| crystal | case | functional | remark | ⁶⁷Zn quadrupolar coupling constant C_Q [MHz] |
|---|---|---|---|---|
| a-Ga-Zn-O (cation ratio Ga:Zn = 1:2) | Zn atom (bonded to 4 O; to 5 O without the defect; 3.98 Å from the defect) at an O vacancy holding two H (charge 0; as two H on metals; the missing O was bonded to 1 Ga and 3 Zn; nearest metals Zn at 2.0 Å, Ga at 2.2 Å, Zn at 2.3 Å, Zn at 2.3 Å and Ga at 3.3 Å) | HSE06 on r2SCAN geometries | such values missed their lab check; a learned potential made the glass | 18.9 |